Computed values

We ran non-spin-polarized r2SCAN+rVV10//rev-vdW-DF2 in VASP on the reaction H2O* + I* → HI* + OH* on η2-CuAl(001) (remark: the same calculation in rev-vdW-DF2 missed its lab check; these minima needn't be the lowest) and found that its forward barrier height from the neighboring reactant-side minimum to the saddle point is 1.426 eV and its barrier of the reverse reaction from the nearest minimum on the product side of the transition state is 0.024 eV.

We ran non-spin-polarized r2SCAN+rVV10//rev-vdW-DF2 in VASP on the reaction cyclo[C(CHCH3)CH(O)CHCHCH]* → cyclo[C(CHCH2)CH(O)CHCHCH]* + H* on Rh(100) (remark: the same calculation in rev-vdW-DF2 missed its lab check; these minima needn't be the lowest) and found that its forward barrier height from the neighboring reactant-side minimum to the saddle point is 0.029 eV and its barrier of the reverse reaction from the nearest minimum on the product side of the transition state is 0.650 eV.

We ran non-spin-polarized r2SCAN+rVV10//rev-vdW-DF2 in VASP on the reaction CH2C* → CH2* + C* on D023-ZrAl3(110) (remark: the same calculation in rev-vdW-DF2 missed its lab check; these minima needn't be the lowest) and found that its forward barrier height from the neighboring reactant-side minimum to the saddle point is 1.214 eV and its barrier of the reverse reaction from the nearest minimum on the product side of the transition state is 1.328 eV.

We ran non-spin-polarized r2SCAN+rVV10//rev-vdW-DF2 in VASP on the decomposition of surface-bound HCOOH to surface-bound COOH and hydrogen adatom on Ir(100) (remark: the same calculation in rev-vdW-DF2 missed its lab check; these minima needn't be the lowest) and found that its forward barrier height from the neighboring reactant-side minimum to the saddle point is 0.087 eV and its barrier of the reverse reaction from the nearest minimum on the product side of the transition state is 1.169 eV.